Computed values

r2SCAN predicts that monoclinic ZnAsF5 (C2/c, #15) has an avg. on-site spring constant k of Zn of 179 N/m, an avg. on-site spring constant k of As of 355 N/m and an avg. on-site spring constant k of F of 120 N/m.

r2SCAN predicts that monoclinic Sr2(CN2)Cl2 (C2/m, #12) has an avg. on-site spring constant k of Sr of 93 N/m, an avg. on-site spring constant k of C of 868 N/m, an avg. on-site spring constant k of N of 482 N/m and an avg. on-site spring constant k of Cl of 50 N/m.

r2SCAN gives rhombohedral La3ScO6 (R-3, #148) an avg. on-site spring constant k of La of 211 N/m, an avg. on-site spring constant k of Sc of 211 N/m and an avg. on-site spring constant k of O of 127 N/m.

r2SCAN gives cubic EuIrAgH6 (F-43m, #216) an avg. on-site spring constant k of Eu of 111 N/m, an avg. on-site spring constant k of Ir of 493 N/m, an avg. on-site spring constant k of Ag of 19 N/m and an avg. on-site spring constant k of H of 89 N/m.

r2SCAN predicts that tetragonal NaMnAs (P4/nmm, #129) has an avg. on-site spring constant k of Na of 31 N/m, an avg. on-site spring constant k of Mn of 107 N/m and an avg. on-site spring constant k of As of 110 N/m.

r2SCAN predicts that monoclinic Li4Ca2MgSi2N6 (C2/m, #12) has an avg. on-site spring constant k of Li of 83 N/m, an avg. on-site spring constant k of Ca of 161 N/m, an avg. on-site spring constant k of Mg of 140 N/m, an avg. on-site spring constant k of Si of 528 N/m and an avg. on-site spring constant k of N of 257 N/m.

r²SCAN+rVV10 gives orthorhombic Sr2CaAs2 (Ibam, #72) an avg. on-site spring constant k of Sr of 60 N/m, an avg. on-site spring constant k of Ca of 95 N/m and an avg. on-site spring constant k of As of 81 N/m.

r²SCAN+rVV10 predicts that orthorhombic GeSbSe (Pnna, #52) has an avg. on-site spring constant k of Ge of 182 N/m, an avg. on-site spring constant k of Sb of 121 N/m and an avg. on-site spring constant k of Se of 116 N/m.

r2SCAN predicts that triclinic Rb2CuCr4O14·2H2O (P-1, #2) has an avg. on-site spring constant k of Rb of 30 N/m, an avg. on-site spring constant k of Cu of 221 N/m, an avg. on-site spring constant k of Cr of 980 N/m, an avg. on-site spring constant k of O of 315 N/m and an avg. on-site spring constant k of H of 251 N/m.

r²SCAN+U gives La3CoO6 (Cmc21) an avg. on-site spring constant k of La of 194 N/m, an avg. on-site spring constant k of Co of 299 N/m and an avg. on-site spring constant k of O of 138 N/m.

r²SCAN+U gives monoclinic lanthanum nickel manganese oxide (P2_1/c, #14) an avg. on-site spring constant k of La of 174 N/m, an avg. on-site spring constant k of Ni of 227 N/m, an avg. on-site spring constant k of Mn of 458 N/m and an avg. on-site spring constant k of O of 173 N/m.

r2SCAN gives trigonal BaAg2S2 (P-3m1, #164) an avg. on-site spring constant k of Ag of 29 N/m, an avg. on-site spring constant k of Ba of 80 N/m and an avg. on-site spring constant k of S of 81 N/m.